DFT results

## Zr8C3N4 (space group R-3m)
DFT (r2SCAN) results
volume: 13 Å³ per atom

## β-ZnMoO4
DFT (r2SCAN) results
density: 5.72 g/cm³
energy above competing phases: -26 meV/atom
cohesive energy: 5.06 eV/atom
experimental value: ZnMoO4 (P-1): density 4.34 g/cm³